First-principles data

r2SCAN+rVV10 gives K3Ag3Bi2 in R-3m an energy above hull of 6 meV/atom, a cohesive energy of 2.48 eV/atom, a density of 5.75 g/cm³ and a formation energy with spin-orbit coupling of -0.300 eV/atom.